ScInS₂ [No. 194], ε_biax = +1% in the (101̄0) plane, all other strains zero
functional: PET-OMAD-S (machine-learned potential)
strain energy Es: 1.722 meV/atom
mean in-plane stress σ∥ (positive = tensile): 1.265 GPa

Cs₂PdS₂ [No. 36], ε_biax = -3.6% in the (100) plane, all other strains zero
functional: DFT (PBEsol)
remark: doubtful: two programs disagree under PBEsol
strain energy Es: 19.21 meV/atom

CaRhO₆Br [No. 149], -2.4% isotropic strain within the (0001) plane
functional: DFT (r2SCAN)
strain energy Es: 15.69 meV/atom
mean in-plane stress σ∥ (positive = tensile): -8.389 GPa

FePt₂Ni [No. 123], shear strain of +4.5% between the [110] and [001] directions
functional: EAM (force field)
strain energy Es: 7.030 meV/atom
stress in shear: 3.942 GPa

Be₃Hg₃SeTe₅ [No. 156], +2% strain applied along the [0001] axis
functional: DFT (PBEsol)
strain energy Es: 3.154 meV/atom
σ (uniaxial, tension positive): 1.878 GPa

Te [P3121], +1.8% shear strain between [11-20] and [1-100]
functional: DFT (PBEsol)
strain energy Es: 0.661 meV/atom
stress in shear: 0.366 GPa

Ba6ZrO8 [Fm-3m], +6.75% shear strain between [110] and [001]
functional: PET-MAD-S 1.6+D3(BJ) (machine-learned potential)
strain energy Es: 11.07 meV/atom
stress in shear: 2.523 GPa

TaMo₃ [No. 71], -2% strain applied along the [001] axis
functional: EAM (force field)
strain energy Es: 5.639 meV/atom
σ (uniaxial, tension positive): -5.552 GPa

ZrAl3-type Pd₃In [No. 139], -1% isotropic strain within the (001) plane
functional: DFT (PBEsol)
strain energy Es: 1.157 meV/atom
mean in-plane stress σ∥ (positive = tensile): -1.228 GPa

La2CuP2O [C2/m], -1% biaxial strain in the (001) plane
functional: MACE-MPA-0 (machine-learned potential)
strain energy Es: 2.234 meV/atom
mean in-plane stress σ∥ (positive = tensile): -1.808 GPa

MgAl₁₀O₁₆ [No. 160], +1.6% strain applied along the [11̄00] axis
functional: rigid-ion Morse (force field)
strain energy Es: 1.970 meV/atom
σ (uniaxial, tension positive): 4.382 GPa

Li₆PO₅I [No. 216], +2% isotropic strain within the (001) plane
functional: DFT (r2SCAN)
strain energy Es: 2.859 meV/atom
mean in-plane stress σ∥ (positive = tensile): 2.443 GPa